First-principles data

| Crystal | System | Theory | Remark | ΔΔE_TS (covered − clean, each vs. gas phase) [eV] |
|---|---|---|---|---|
| reaction Ru(C6H6)(tmm)* + O* → Ru(cyclo[CCHCHCHCHCH])(tmm)* + OH* on Ru(0001) precovered with 10.1 O per nm² | 1.59 nm² cell, tmm: trimethylenemethane | optB88-vdW//rev-vdW-DF2 | the same calculation in rev-vdW-DF2 missed its lab check on clean surfaces' barriers; only an estimate, as no saddle converged; the clean surface's cell may differ in width | 0.89 |